hexagonal ZrNiCuAl in P6$_3$mc
functional: rVV10
heat of formation: -0.49 eV per atom

trigonal Sn$_3$NbGa$_2$N$_2$ in P3m1
functional: BEEF-vdW
heat of formation: 0.08 eV per atom